Computed values

At the DFT-r2SCAN level, Pt3Si (space group #12) shows a magnetic moment of 0.00 μB per atom. According to DFT-PBE, Pt6Pb2P (space group #139) has a magnetic moment of 0.00 μB per atom. According to r2SCAN+rVV10, TlBi(AsO4)2 (space group #82) has a magnetic moment of 0.00 μB per atom. According to DFT-r2SCAN, LiYCu2P2 (space group #164) has a magnetic moment of 0.00 μB per atom. According to BEEF-vdW, LaScPt (space group #139) has a magnetic moment of 0.00 μB per atom. According to DFT-r2SCAN, Y3ThP4 (space group #221) has a magnetic moment of 0.00 μB per atom. At the DFT-r2SCAN level, CuBe3Al2 (space group #166) shows a magnetic moment of 0.00 μB per atom. According to DFT-r2SCAN, KCo2P2 (space group I4/mmm) has a magnetic moment of 0.00 μB per atom. At the HSE06+D3 level, ThAgAsO (space group #129) shows a magnetic moment of 0.00 μB per atom. According to DFT-PBE, Sr2IrAu (space group #225) has a magnetic moment of 0.00 μB per atom. According to DFT-r2SCAN, permanganate of potash (KMnO4) (space group #121) has a magnetic moment of 0.00 μB per atom. At the r2SCAN+rVV10 level, cesium hexabromostannate(IV) (Cs2SnBr6) (space group #186) shows a magnetic moment of 0.00 μB per atom. At the DFT-PBE level, NaNi2P2 (space group I4/mmm) shows a magnetic moment of 0.00 μB per atom. At the r2SCAN+rVV10 level, potassium metaarsenite (KAsO2) (space group #57) shows a magnetic moment of 0.00 μB per atom. At the r2SCAN+rVV10 level, CsTl3Cl4 (space group #229) shows a magnetic moment of 0.00 μB per atom. At the DFT-r2SCAN level, AuBe5-type UNi5 shows a magnetic moment of 0.02 μB per atom. According to r2SCAN+rVV10, Ga2Al3Ge3Te4 (space group #164) has a magnetic moment of 0.00 μB per atom. According to rev-vdW-DF2, SrAuI (space group #166) has a magnetic moment of 0.00 μB per atom. At the r2SCAN+rVV10 level, Gd2GeCl2 (space group #164) shows a magnetic moment of 0.00 μB per atom. At the DFT-r2SCAN level, LiPtInGa (space group #216) shows a magnetic moment of 0.00 μB per atom. According to DFT-r2SCAN, RhPtGe2 (space group #14) has a magnetic moment of 0.00 μB per atom. At the DFT-r2SCAN level, NiBi2 (space group #164) shows a magnetic moment of 0.00 μB per atom. According to r2SCAN+rVV10, spinel trigermanium tetranitride has a magnetic moment of 0.00 μB per atom. At the DFT-r2SCAN level, TbRe2SiC (space group #63) (remark: 4f moments left out) shows a magnetic moment of 0.00 μB per atom.